* PtTl<sub>2</sub>Cl<sub>6</sub> (space group Fm-3m, no. 225), holes: r2SCAN + spin-orbit coupling maximum power factor divided by relaxation time at 300 K 29 ×10¹⁰ W/(m K² s), maximum power factor divided by relaxation time at 600 K 41 ×10¹⁰ W/(m K² s), maximum power factor divided by relaxation time at 900 K 48 ×10¹⁰ W/(m K² s)
* Ba2YTaO6 (space group I4/m), electrons: HSE06 + spin-orbit coupling peak τ-scaled power factor σS²/τ at 300 K under the constraint abs(S) ≥ 100 μV K⁻¹ 18 ×10¹⁰ W/(m K² s)
* TeSe<sub>2</sub> (space group P2<sub>1</sub>, no. 4), electrons: r2SCAN + spin-orbit coupling (remark: The undoped crystal's own electrons and holes change the coefficient by 10 μV/K or more up to 10¹⁹ per cm³ at 900 K, and the second set's often at heavier doping and lower temperature too. Those values hang on the gap, and on giving electrons and holes the same relaxation time. r2SCAN usually makes a gap too narrow. HSE06 gives these bands a gap of 1.25 eV) maximum power factor divided by relaxation time at 300 K 14 ×10¹⁰ W/(m K² s), maximum power factor divided by relaxation time at 600 K 33 ×10¹⁰ W/(m K² s), maximum power factor divided by relaxation time at 900 K 45 ×10¹⁰ W/(m K² s)
* TlC<sub>6</sub>OF<sub>5</sub> (space group P-1, no. 2), holes: HSE06 + spin-orbit coupling (remark: The holes are so heavy that they may hop rather than move in bands, which the calculation assumes) maximum power factor divided by relaxation time at 300 K 3.7 ×10¹⁰ W/(m K² s), maximum power factor divided by relaxation time at 600 K 3.6 ×10¹⁰ W/(m K² s), maximum power factor divided by relaxation time at 900 K 3.3 ×10¹⁰ W/(m K² s)